4H-SiC in P63mc, Au on Si's site, 4H polytype, charge -2, spin 1/2, on the hexagonal site of Si, about Cs symmetry, nucleus: Si with 4 C at 1.82 to 1.90 Å, 3.1 Å from the atom with the most spin, mean of 4 alike; r2SCAN on HSE06 geometries (remark: the isotropic part lacks core polarization); ²⁹Si isotropic hyperfine coupling constant 12.1 MHz; axial component b of the ²⁹Si hyperfine tensor (A∥ = a + 2b) -0.33 MHz
diamond cubic Si, Sn–Au defect pair (Sn_{Si}–Au_{Si}), charge +1, spin 1, about C3v symmetry, nucleus: Si with 3 Si at 2.34 to 2.37 Å and 1 Sn at 2.54 Å, 4.24 Å from the atom with the most spin, mean of 3 alike; r2SCAN on HSE06 geometries (remark: the ground state is unsure; the isotropic part lacks core polarization); ²⁹Si isotropic hyperfine coupling constant -3.76 MHz; axial component b of the ²⁹Si hyperfine tensor (A∥ = a + 2b) -1.67 MHz
beta-Si3N4, Ti–C defect pair (Ti_{Si}–C_{Si}), charge -3, spin 1/2, about C1 symmetry, nucleus: Si with 4 N at 1.65 to 1.75 Å, 3.08 Å from the atom with the most spin; PBEsol on HSE06 geometries (remark: the isotropic part lacks core polarization); ²⁹Si isotropic hyperfine coupling constant -31.8 MHz; axial component b of the ²⁹Si hyperfine tensor (A∥ = a + 2b) -1.37 MHz
sinoite (Si2N2O), F–B defect pair (F_{O}–B_{Si}), charge -1, spin 1/2, about C1 symmetry, nucleus: Si with 1 F at 1.69 Å and 3 N at 1.79 to 1.91 Å, with the most spin; DD-PBE0 on HSE06 geometries (remark: this charge is never the stable one; the isotropic part lacks core polarization); ²⁹Si isotropic hyperfine coupling constant -1027 MHz; axial component b of the ²⁹Si hyperfine tensor (A∥ = a + 2b) -45.4 MHz
HfSiO4 in I41/amd, Ni on the Hf site, charge 0, spin 1, about C1 symmetry, nucleus: Si with 4 O at 1.61 to 1.64 Å, 3.58 Å from the atom with the most spin; HSE06 (remark: the isotropic part lacks core polarization); ²⁹Si isotropic hyperfine coupling constant -5.35 MHz; axial component b of the ²⁹Si hyperfine tensor (A∥ = a + 2b) -0.75 MHz
alpha-quartz SiO2 in P3221, K–C defect pair (K_{i}–C_{Si}), charge 0, spin 1/2, about C1 symmetry, nucleus: Si with 4 O at 1.60 to 1.62 Å, 2.86 Å from the atom with the most spin; HSE06 (remark: the isotropic part lacks core polarization); ²⁹Si isotropic hyperfine coupling constant -40.6 MHz; axial component b of the ²⁹Si hyperfine tensor (A∥ = a + 2b) -3.22 MHz